Computed values

compound; space group; system; functional; remark; result
dangling bond on an N atom bonded to two Si and one Ga, near Si3N4/polar-GaN interfaces; -; 1.3 Å from the Ga-face GaN (0001) interface (interface 1) into the amorphous Si3N4; DFT (r2SCAN); "one site in one model; one charge is only metastable; the glass itself may hold the carrier; the carrier is trapped on other atoms nearby; involves a charge at which the stack's own anions bond to each other; the same calculation in HSE06 missed its lab check"; +1/0 CTL relative to the GaN VBM 0.27 eV
cubic iridium (Ir); Fm-3m; decohesion at a (111) layer of lanthanum atoms substituting for iridium, La in the uncleaved crystal, La areal density 3.91 nm⁻², i.e. 1 per 4 primitive 2D cells, uncharged cell, interlayer spacing 2.22 Å at the cut; DFT (r2SCAN); r2SCAN probably overstates the clean faces' magnetism; "La Bader charge 1.30 e; minimum La-Ir distance 2.718 Å; dilation normal to the plane of the sheet 0.31 Å"
amorphous In-Ga-Zn oxide (In:Ga:Zn = 2:3:1); -; "O atom (bonded to 2 In, 1 Ga and 1 Zn; 2.79 Å from the defect) at interstitial H (charge +1; as a hydroxyl; nearest metals Ga at 2.3 Å, Ga at 2.6 Å, In at 2.6 Å, In at 3.0 Å and Ga at 3.0 Å)"; HSE06 on r²SCAN geometries; "such values missed their lab check; a learned potential made the glass"; C_Q (e²qQ/h) of ¹⁷O 1.64 MHz
[Ni(NH2OH)(H2O)5]²⁺(aq) ⇌ [Ni(NH2OH)(OH)(H2O)4]⁺(aq) + H⁺(aq); -; ligand, in any protonation state: hydroxylamine; LC-ωPBE-D3(BJ)/SMD//B3LYP-D4 with no outer waters and a literature proton hydration energy; "the same calculation in ωB97M-V/SMD missed its lab check; the method's mean absolute error on like measurements is 4.1 log units"; pKa (25 °C) 7.5
Al(C2H5)2 on the Al-terminated (100) surface of NiAl; -; -; rev-vdW-DF2; -; "net atoms-in-molecules (AIM) charge of the adsorbate -0.48 e; work function change upon adsorption at one adsorbate per 1.0 nm² -0.18 eV; highest harmonic wavenumber of the adsorbate 2983 cm⁻¹"
substitutional C on the Si sublattice with added H, close to the interface of SiO2 on Si(001) (model 3); -; 3.6 Å from interface 1 on the Si side; hybrid DFT (HSE06); one site in one model; net spin moment of the cell at charge +1 0.00 μ_B
uncovered Ta(110) surface; -; reaction Ni(CO)4 → Ni(CO)3* + CO* (dissociative adsorption), 1.23 nm² supercell; transition-state theory on rev-vdW-DF2//r²SCAN+rVV10; r2SCAN+rVV10 missed its lab check on barriers; "lg(k/s⁻¹), adsorbed state → TS, at 100 °C 6.4; lg(k/s⁻¹), adsorbed state → TS, at 200 °C 7.8; lg(k/s⁻¹), adsorbed state → TS, at 300 °C 8.7; lg(k/s⁻¹), adsorbed state → TS, at 400 °C 9.3"
porous low-k organosilicate glass (SiCOH) with two methyl groups per three Si atoms (simulated as Si27C18O45H54); -; reaction Si-CH3 + HBr → Si-Br + CH4 of one molecule with one Si-CH3 bond, representative scissile bond of 1.84 Å, attacked Si center bearing 3 O and 1 C, departing C bearing 3 H and 1 Si, angled 110°, 111° and 112° from that bond; transition-state theory on r²SCAN+rVV10; "not checked against measurements; the glass is a bond-switching model; no tunnelling or back reaction"; "log10 of the frequency factor in s⁻¹ at 25 °C, zero-point term included 11.6; log10 of the rate constant in s⁻¹ from the pre-reaction complex at 400 °C -1.5; log₁₀ of the pseudo-first-order rate constant per bond in s⁻¹, in equilibrium with gas at 1 bar and 400 °C -5.9; log10 of the frequency factor in s⁻¹ at 400 °C, zero-point term included 12.2; log10 of the rate constant in s⁻¹ from the pre-reaction complex at 900 °C 4.5; log₁₀ of the pseudo-first-order rate constant per bond in s⁻¹, in equilibrium with gas at 1 bar and 900 °C -0.9"
amorphous In2O3; -; "In atom (bonded to 5 O; 3.92 Å from the defect) at an O vacancy (charge +2; the missing O was bonded to 4 In; nearest metals In at 2.2 Å, In at 2.6 Å, In at 2.7 Å, In at 2.8 Å and In at 3.6 Å)"; LAK on r²SCAN geometries; "such values missed their lab check, which had only other elements; a learned potential made the glass; includes a lasting rearrangement of the glass"; QCC C_Q for In-115 186 MHz
HfC; Fm-3m; dissolved Ti, rich limits set by the pure elements or spontaneous vacancies, ignoring other compounds; PBEsol on r²SCAN geometries; not checked against measurements; "equilibrium activation energy for diffusion by the interstitial mechanism, relative to its most stable site (Hf-rich limit) 9.20 eV; equilibrium activation energy for diffusion by the interstitial mechanism, relative to its most stable site (C-rich limit) 10.42 eV"
AsH3 on Si(110) terminated by one H atom per surface Si atom; -; molecularly adsorbed at 0.80 per nm²; RPBE-D3//r²SCAN+rVV10; not checked against measurements; E_slab+ads − E_slab − E_ads,free -0.16 eV
cubic osmium monosilicide (OsSi); Pm-3m; -; PBEsol + non-self-consistent spin-orbit coupling on rescaled r²SCAN geometries; not checked against measurements; ballistic conductance per cross-sectional area of the bulk crystal for [100] transport at 300 K 0.355 ×10¹⁵ S/m²
molybdenum disulphide (MoS2); -; primary Mo recoil, 2H stacking, CN = 6 (S), 150-atom cell, 0 K, cell parameters from r2SCAN+rVV10, launched in the [0.69 0.31 -1 -0.51] direction, 31° off the nearest bond, miss distance 1.2 Å from the S atom 2.1 Å in front; r²SCAN molecular dynamics; -; maximum displacement of the primary knock-on atom after a recoil of 24.8 eV 4.41 Å
Si0.5Ge0.5(100)-(2×1), with one H on each dimer atom; -; "etch step (*Ge)(*Si)Si(OH)2 + H2O(g) + H2O(g) → (*Si)Si(OH)3 + *GeH + H2O(g) (H2O breaking the Si-Ge back bond, with a second H2O as the proton's relay; once the site has reacted with 1 H2O), at the Si that starts bonded to O at 1.64, O at 1.65, Si at 2.36 and Ge at 2.40 Å, whose 2.40 Å bond breaks, 1.22 nm² cell"; HSE06-D3(BJ)//r²SCAN+rVV10; "not checked against measurements; one random arrangement of the alloy"; "ΔE_ads of the co-adsorbed reactant pair (negative if favorable) -1.04 eV; net energy change from isolated reactants to isolated products -0.53 eV; energy of the adsorbed products relative to the separated reactants -0.83 eV; desorption energy E_des of the volatile product 0.30 eV"
baddeleyite (zirconium dioxide); -; Pd at the Zr position, net spin moment: 1 μB for charge -1, 0 μB for charge -2, metastable defect configuration for charge -2; r²SCAN + one-dimensional multiphonon theory with HSE06 coupling; "a lower electronic state was found; such values missed their lab check badly, and real capture can be far faster"; electron capture cross section by direct multiphonon emission at 300 K for the defect in charge state -1 9e-19 cm²
regular Ge-Ge bond + H near the GeO2/Ge(001) interface (model 2); -; 0.0 Å from interface 1 on the Ge side; hybrid DFT (HSE06); "one site in one model; not checked against measurements"; H binding energy at fixed charge state q = 0 (free-atom reference, positive = bound) 0.89 eV
amorphous In-Zn-O with In:Zn = 5:1; -; "H atom (neighbours In at 1.83 Å (which has 5 O), In at 2.27 Å (5 O), In at 2.40 Å (5 O); nearest O at 2.70 and 2.81 Å) at interstitial H (charge -1; as H on metal; nearest metals In at 1.8 Å, In at 2.3 Å, In at 2.4 Å, In at 3.6 Å and In at 3.7 Å)"; HSE06 on r²SCAN geometries; "such values missed their lab check, which had only other elements; a learned potential made the glass; usually not the lowest form at this charge; includes a lasting rearrangement of the glass"; "NQCC C_Q for ²H 0.047 MHz; electric-field-gradient (EFG) asymmetry η 0.46"
a-InGaZnO (In:Ga:Zn = 5:1:6); -; Zn atom (bonded to 4 O at 1.92 to 2.03 Å) (the lower in coupling of 2 such), pristine structure from quench run 6; LAK on r²SCAN geometries; "such values missed their lab check; a learned potential made the glass"; ⁶⁷Zn quadrupole coupling constant (C_Q) -20.5 MHz
CoSi2(111) (bare, Si-Co-Si termination); -; "I atom (bonded to Hf; one of 2 alike) of intact adsorbed HfI4, θ = 0.91 nm⁻²"; r²SCAN on r²SCAN+rVV10 geometries; at best metastable, as a reacted form is lower; "Q_Bader of I (ground state) -0.51 e; q_Bader(I) with the core hole (hole charge included) 0.04 e; number of electrons gained by the adsorbate on core-hole formation from Bader analysis, which overestimates the charge transfer 0.72; range of initial-state I 3d5/2 core-level shifts among like atoms (max − min) 0.08 eV"
diamond(100)-(2×1), with one F on each dimer atom; -; etch step (*C)2(*CF)CF + HF(g) → (*C)(*CF)CF2 + *CH (HF breaking the C-C back bond), 1.01 nm² cell; transition-state theory on HSE06-D3(BJ)//r²SCAN+rVV10; r2SCAN+rVV10 missed its lab check on barriers; "log10 of the reaction rate per free site in s⁻¹ from the gas phase at 1 Torr and 25 °C -118.9; log10 of the reaction rate per free site in s⁻¹ from the gas phase at 1 Torr and 250 °C -66.8; log10 of the reaction rate per free site in s⁻¹ from the gas phase at 1 Torr and 600 °C -39.1"
Pca21 HfO2 with Se replacing 1.56% of the anions; -; stress-free Hf32O63Se cell, monodomain, 1 = long axis, 3 = polarization direction with fluorite as the nonpolar reference; hybrid DFT (HSE06); not checked against measurements; "C11 365 GPa; C22 402 GPa; C33 392 GPa; C23 129 GPa; C13 100 GPa; C12 142 GPa"
bare Pd(111); -; ordered monolayer of the carboxylic acid C5H10O2 (R-COOH → RCOO* + ½ H2, R = butyl), 3.81 molecules per nm², 1 per cell; optB88-vdW on rev-vdW-DF2 geometries; "not checked against measurements; r2SCAN+rVV10's magnetism here may be an artefact; noisy by about 0.05 eV"; WF of the uncoated surface 5.59 eV
amorphous In-Zn-O with In:Zn = 1:3; -; "O atom (bonded to 2 In and 2 Zn; 3.72 Å from the defect) at interstitial H (charge -1; as H on metal; nearest metals Zn at 1.6 Å, Zn at 1.7 Å, Zn at 2.0 Å, Zn at 2.6 Å and Zn at 3.4 Å)"; DFT (r2SCAN); "not checked against measurements; a learned potential made the glass; usually not the lowest form at this charge; without the cell's charged background, about 0.2 eV higher per unit of positive charge; with the core hole its sign may differ"; "initial-state O 1s binding energy relative to the average for oxygen in the defect-free film 0.02 eV; initial-state O 1s core-level binding energy shift relative to the same atom in the defect-free structure -0.03 eV"
reaction cyclo[CHCHCHCHCHCHCHCH]* → cyclo[CCHCHCHCHCHCHCH]* + H* on Al/Cu-terminated η2-CuAl(001) (axes b < c < a); -; -; harmonic transition-state theory on r²SCAN+rVV10//rev-vdW-DF2; "the same calculation in rev-vdW-DF2 missed its lab check on barriers; a much lower path may exist"; "log10 k_fwd (s⁻¹) at 200 °C -6.0; log10 k_fwd (s⁻¹) at 300 °C -2.6; log10 k_fwd (s⁻¹) at 400 °C -0.2; log10(k_rev/s⁻¹) at 300 °C, per site at unit coverages 4.1; log10 of the reactive uptake coefficient per gas-surface collision at T = 300 °C 0.0"